bare W(110), reaction triazole → C2H2N3* + H* (by C-H scission; triazole = 1,2,4-triazole), 1.13 nm² cell, gas at 10 Pa by transition-state theory on optB88-vdW//r2SCAN+rVV10 (remark: r2SCAN+rVV10 missed its lab check on sticking probabilities; a higher saddle may lie on the way; an upper limit; no saddle was found) -> log10(net TOF / s⁻¹) at 150 °C, without competing reactions 4.5, log10(net TOF / s⁻¹) at 250 °C, without competing reactions 4.4, log10(net TOF / s⁻¹) at 350 °C, without competing reactions 4.4, log10(net TOF / s⁻¹) at 450 °C, without competing reactions 4.4
trigonal LN, Clᵢ center by r²SCAN -> d_min(Cl–Li), q = -1 2.14 Å
amorphous In-Zn oxide (In:Zn = 1:1), O atom (bonded to 3 In and 1 Zn; 3.96 Å from the defect) at an O vacancy (charge +2; the missing O was bonded to 3 In and 2 Zn; nearest metals In at 2.0 Å, In at 2.4 Å, Zn at 2.5 Å, Zn at 2.7 Å and In at 2.7 Å) by HSE06 on r2SCAN geometries (remark: such values missed their lab check; a learned potential made the glass) -> C_Q(¹⁷O) 3.77 MHz
a shorted capacitor of polar (Pca21) ZrO2 (111) between Ru(0001) electrodes, 6 cation planes thick, hcp Ru strained to fit the film, abrupt single-domain model, polarization counted from cubic fluorite, polarized from bottom to top, with one O vacancy in the outermost layer at the bottom interface, one per 46 Å², neutral cell by RPBE on r2SCAN+rVV10 geometries (remark: not checked against measurements) -> formation energy of a vacancy with respect to O₂ at 0 K, without correction 3.09 eV
gas-phase reaction SiCl3(OMe) → SiCl3 + OMe by CCSD(T)//PBE0-D3(BJ) (remark: not checked against measurements) -> bond dissociation energy at 298 K (as an enthalpy) 496.0 kJ/mol
reaction Ru(C2H5)Cp(CO)2* + O* → Ru(CH3CH)Cp(CO)2* + OH* on Ru(10-15) by harmonic transition-state theory on r2SCAN+rVV10//rev-vdW-DF2 (remark: the same calculation in rev-vdW-DF2 missed its lab check on barriers) -> log10(kf/s⁻¹) at 200 °C, per site at unit coverages -15.2, log10(kf/s⁻¹) at 300 °C, per site at unit coverages -10.2, log10(kf/s⁻¹) at 400 °C, per site at unit coverages -6.6, log10 of the reverse rate constant in s⁻¹ at 300 °C, per site at unit coverages -14.2
Ge–O bond cleavage in Ge(OH)₃-OSi(OH)₃ (a cluster model of SiGe oxide) by aqueous OH⁻, 3 further explicit waters, etchant at 1 mol/L, associative path by PBE0-D3(BJ)/SMD//B3LYP-D4 (remark: this method missed its lab check) -> overall free-energy barrier ΔG‡ (25 °C, largest climb from the reactants or any earlier minimum) 26.6 kJ/mol, log10 of the reaction rate per bond in 1/s from the Eyring equation at 25 °C with 1 M etchant 8.1
Li₂AgAl (F4̄3m, cubic) by r2SCAN + Boltzmann transport with electron-phonon scattering (remark: this method missed its lab check) -> phonon-limited electrical resistivity at 295 K 6.62 micro-ohm cm, λ_mfp at 295 K, from ρλ/ρe-ph 13.4 nm